DFT results

Al2Ga3N3As2 in Cm, #8
functional: SevenNet-l3i5 (machine-learned potential)
remark: without LO-TO splitting
maximum zone-center phonon frequency (no LO-TO splitting): 560 cm-1

chromium platinum antimonide CrPt6Sb in P4/mmm, #123
functional: MACE-MPA-0 (machine-learned potential)
remark: without LO-TO splitting
maximum zone-center phonon frequency (no LO-TO splitting): 196 cm-1

Hg7O3Cl2 in Pbcm, #57, (001)-plane biaxial strain: +1%
functional: CHGNet 0.3.0 (machine-learned potential)
remark: without LO-TO splitting
maximum zone-center phonon frequency (no LO-TO splitting): 435 cm-1

Li2GeCl4 in I4/mmm, #139
functional: BEEF-vdW
remark: without LO-TO splitting
maximum zone-center phonon frequency (no LO-TO splitting): 435 cm-1

ZnSiN2 in P-6m2, #187
functional: rev-vdW-DF2
remark: without LO-TO splitting
maximum zone-center phonon frequency (no LO-TO splitting): 711 cm-1

V6AgSe8 in R-3
functional: GGA-PBEsol
remark: without LO-TO splitting
maximum zone-center phonon frequency (no LO-TO splitting): 356 cm-1

Rb2CaZn2S4 in C2/m
functional: SevenNet-0 (machine-learned potential)
remark: without LO-TO splitting
maximum zone-center phonon frequency (no LO-TO splitting): 283 cm-1

intermetallic MgLaNi2Al2 in P-3m1, #164
functional: MACE-MPA-0 (machine-learned potential)
remark: without LO-TO splitting
maximum zone-center phonon frequency (no LO-TO splitting): 301 cm-1

intermetallic CaRh2Sn7 in I4/mmm, #139
functional: MACE-MPA-0 (machine-learned potential)
remark: without LO-TO splitting
maximum zone-center phonon frequency (no LO-TO splitting): 163 cm-1

PtRhIr2Ca4N4 in Fmmm, #69
functional: PET-OMat-S (machine-learned potential)
remark: without LO-TO splitting
maximum zone-center phonon frequency (no LO-TO splitting): 918 cm-1

cadmium zinc telluride Cd3ZnTe4 in R3m, #160
functional: SevenNet-l3i5 (machine-learned potential)
remark: without LO-TO splitting
maximum zone-center phonon frequency (no LO-TO splitting): 166 cm-1

LiNbRuSi in F-43m
functional: PET-OMat-S+D3(BJ) (machine-learned potential)
remark: without LO-TO splitting
maximum zone-center phonon frequency (no LO-TO splitting): 473 cm-1

intermetallic Ca5Ag4Al in P4/mmm, #123
functional: GGA-PBEsol
remark: without LO-TO splitting
maximum zone-center phonon frequency (no LO-TO splitting): 219 cm-1

cesium sodium tantalum oxide Cs2NaTa3O9 in P-3m1, #164
functional: GGA-PBEsol
remark: without LO-TO splitting
maximum zone-center phonon frequency (no LO-TO splitting): 833 cm-1

lithium sodium silver oxide LiNa2AgO2 in I4/mmm, #139
functional: MACE-MPA-0 (machine-learned potential)
remark: without LO-TO splitting
maximum zone-center phonon frequency (no LO-TO splitting): 731 cm-1

C22H8NiO6S12 in P21/c, #14
functional: rVV10
remark: without LO-TO splitting
maximum zone-center phonon frequency (no LO-TO splitting): 3158 cm-1

C20H20F6O4PS12 in P-1, #2, external pressure of 6 GPa
functional: rVV10
remark: without LO-TO splitting
maximum zone-center phonon frequency (no LO-TO splitting): 3145 cm-1

intermetallic Ti6NbAl5 in Cmmm, #65
functional: SevenNet-l3i5 (machine-learned potential)
remark: doubtful: it relaxed to a cell whose proportions differ from the given one's by over 8%; without LO-TO splitting
maximum zone-center phonon frequency (no LO-TO splitting): 345 cm-1

Ge4SeSTe2 in I-4, #82
functional: SevenNet-l3i5 (machine-learned potential)
remark: without LO-TO splitting
maximum zone-center phonon frequency (no LO-TO splitting): 176 cm-1

Zr5In2Pb in I4/mmm
functional: PET-OMat-S (machine-learned potential)
remark: without LO-TO splitting
maximum zone-center phonon frequency (no LO-TO splitting): 188 cm-1

intermetallic Ti4FeNi3 in P4/mmm, #123
functional: SevenNet-0 (machine-learned potential)
remark: without LO-TO splitting
maximum zone-center phonon frequency (no LO-TO splitting): 242 cm-1

In5N2As2Sb in R3m
functional: PET-MAD-S 1.6 (machine-learned potential)
remark: without LO-TO splitting
maximum zone-center phonon frequency (no LO-TO splitting): 536 cm-1

Al7InAs7P in Cm, #8
functional: PET-OMat-S (machine-learned potential)
remark: without LO-TO splitting
maximum zone-center phonon frequency (no LO-TO splitting): 409 cm-1

Cu3AsTe4 in Pm, #6
functional: PET-OMat-S (machine-learned potential)
remark: without LO-TO splitting
maximum zone-center phonon frequency (no LO-TO splitting): 192 cm-1